First-principles data

Calculations on ZnAl₂ (Pnma) with r²SCAN yield a n(Zn 3d) per atom summed over filled states of 9.9, an EF-referenced center of mass of the occupied Zn 3d partial DOS of -7.96 eV, a n(Al 3p) per atom summed over filled states of 2.4 and an EF-referenced center of mass of the occupied Al 3p partial DOS of -4.53 eV.

With r²SCAN, we obtain for VIr₄Ga₃ (I4/mmm) a n(V 3d) per atom summed over filled states of 3.7, an EF-referenced center of mass of the occupied V 3d partial DOS of -3.06 eV, a n(Ir 5d) per atom summed over filled states of 8.0, an EF-referenced center of mass of the occupied Ir 5d partial DOS of -3.40 eV, a n(Ga 4s) per atom summed over filled states of 1.0 and an EF-referenced center of mass of the occupied Ga 4s partial DOS of -8.42 eV.

With r2SCAN+rVV10, we obtain for Cs₂NaLuBi₂ (Ibam) a n(Cs 5p) per atom summed over filled states of 6.0, an occupied Cs 5p band center relative to the valence band maximum of -9.55 eV, a n(Lu 5d) per atom summed over filled states of 1.8, a n(Lu 4f) per atom summed over filled states of 14, an occupied Lu 4f band center relative to the valence band maximum of -5.10 eV and a n(Bi 6s) per atom summed over filled states of 1.7.

Calculations on MnVO₃ (Cmcm) with r2SCAN+U yield a n(Mn 3d) per atom summed over filled states of 5.1, an occupied Mn 3d band center relative to the valence band maximum of -2.83 eV, a n(V 3d) per atom summed over filled states of 3.0, an occupied V 3d band center relative to the valence band maximum of -3.40 eV, a n(O 2p) per atom summed over filled states of 5.0 and an occupied O 2p band center relative to the valence band maximum of -4.17 eV.

Calculations on La₂Pd₂In (Cmmm) with r²SCAN yield a n(In 5s) per atom summed over filled states of 1.2, an EF-referenced center of mass of the occupied In 5s partial DOS of -5.37 eV, a n(In 5p) per atom summed over filled states of 2.0 and an EF-referenced center of mass of the occupied In 5p partial DOS of -1.54 eV.

With r²SCAN, we obtain for LaSc3Co (Pm-3m) a n(La 5d) per atom summed over filled states of 2.7, an EF-referenced center of mass of the occupied La 5d partial DOS of -1.18 eV, a n(La 4f) per atom summed over filled states of 0.1, an EF-referenced center of mass of the occupied La 4f partial DOS of -0.72 eV, a n(Sc 3d) per atom summed over filled states of 1.7 and an EF-referenced center of mass of the occupied Sc 3d partial DOS of -1.42 eV.

With r²SCAN, we obtain for Ba₂PtGa₃ (Fmmm) a n(Ga 4p) per atom summed over filled states of 2.5 and an EF-referenced center of mass of the occupied Ga 4p partial DOS of -2.23 eV.

Calculations on LaRhPdSbAs (P4/nmm) with r²SCAN yield a n(As 4s) per atom summed over filled states of 1.6, an EF-referenced center of mass of the occupied As 4s partial DOS of -11.52 eV, a n(As 4p) per atom summed over filled states of 3.6 and an EF-referenced center of mass of the occupied As 4p partial DOS of -3.62 eV.